Calculated properties

calcium aluminum germanide Ca3Al2Ge4 (C2/m), (010) face, slab thickness = 6.1 Å; HSE06; calculated band gap: 0.0 eV
Ti4Co intermetallic (I4/m), (100) face, slab thickness = 7.0 Å; r2SCAN; mean distance to the nearest neighbour: 2.481 Å; distance between the film's outermost nuclei: 6.145 Å; shortest distance between two atoms: 2.401 Å
BaPtGa2 intermetallic (R-3m), substitutional Y impurity at the Ba site (Y_{Ba}), site fraction 1/8; HSE06; substitution energy: 0.0 eV
CaZnSbH (R-3m); MACE-MPA-0 (machine-learned potential) (remark: without LO-TO splitting); highest zone-center phonon: 1261 cm-1
scheelite-type calcium molybdate (I41/a), substitutional Gd impurity at the Ca site (Gd_{Ca}), site fraction 1/4; PBEsol+SOC (remark: doubtful: the run may have ended in a false, metastable or unconverged electronic or spin state); net spin moment of the cell: 6.82 μB
ZrNiSi2 (Cmcm); r2SCAN; lattice constant a: 3.700 Å; lattice constant b: 16.47 Å; lattice constant c: 3.815 Å; density: 5.889 g/cm³; mean distance to the nearest neighbour: 2.358 Å; shortest distance between two atoms: 2.176 Å
Sn2Se3 (tin sesquiselenide) (R-3c); PBEsol; density of states within about 0.2 eV of the Fermi level: 0.626 states/eV per atom
ordered ZnIn2Se2.5S1.5 (Pm); MACE-MPA-0+D3(BJ) (machine-learned potential); formation energy: -0.6 eV/atom
Bi2O2S (Pnnm), (100) surface, 7.6 Å film; SOGGA; electron affinity: 3.2 eV
Ca3Mg2In2 intermetallic, (001)-cut slab, around 10 Å in thickness, indices relative to the ordered structure's axes; vdW-DF2; work function: 2.9 eV
Zr6VGa2 intermetallic (P-62m), (10-10) face, slab thickness = 6.5 Å; PBEsol; mean distance to the nearest neighbour: 2.756 Å; distance between the film's outermost nuclei: 4.757 Å; shortest distance between two atoms: 2.663 Å
Mg8Ag6Sn intermetallic (R-3); optPBE-vdW (remark: doubtful: it includes the strain energy of another functional's geometry); formation energy: -0.1 eV/atom
HfNbIn intermetallic (I4mm), (110) face, slab thickness = 7.5 Å; r2SCAN; work function: 4.4 eV
ordered Cs0.5Rb0.5VN2 (F-43m); r2SCAN; electron effective mass: 0.26 m_e
Y4Ni2Ru2Ga (Cm); HSE06 (remark: doubtful: it includes the strain energy of another functional's geometry); energy of mixing from Y4Ni4Ga and Y4Ru4Ga in the C2/m structure: -22.98 meV/atom
Hf2TaC2N (11-20) (P3m1), slab thickness = 8.0 Å; HSE12s; calculated band gap: 0.0 eV